compound; case; method; remark; ¹⁷O quadrupole coupling C_Q (eQV_zz/h) [MHz]
InGaZnO4 in a low-density amorphous state at 5.24 g/cm³; "O atom (bonded to 1 In and 3 Zn; 3.14 Å from the defect) at an O vacancy holding one H (charge +1; as H on metal; the missing O was bonded to 2 In and 2 Zn; nearest metals Zn at 1.7 Å, In at 2.3 Å, Zn at 2.4 Å, In at 2.8 Å and Zn at 4.3 Å)"; LAK on r2SCAN geometries; "such values missed their lab check; a learned potential made the glass; includes a lasting rearrangement of the glass"; 2.87